Computed values

hexagonal Hf<sub>2</sub>AlB<sub>6</sub>(0001) surface [P6/mmm] by r²SCAN → work function 4.72 eV
La5Pt6 [Cmmm] by r²SCAN → cell volume per atom 24.8 Å^3/atom